With DFT-HSE06, we obtain for Ti₃Zn₂O(001) surface (space group #213) (t_film = 10.1 Å) a calculated energy band gap of 0.00 eV. Calculations on a neutral Ag vacancy (site 2 of 2) in Ag2MnAlS4 (space group I-4) (32-atom cell) with DFT-r2SCAN yield an avg. 1NN radial relaxation around the defect (+ outward, − inward) of -0.070 Å and a max. displacement of host atoms of 0.094 Å.